S substituting for Cu at the (101)[010] symmetric tilt grain boundary in θ-CuAl2, solute coverage 1.08 atoms/nm² by r²SCAN (remark: not checked against measurements; a lower structure of the clean boundary exists) -> segregation energy from the same sort of site in bulk CuAl2 (negative if bound) (most stable site) -0.55 eV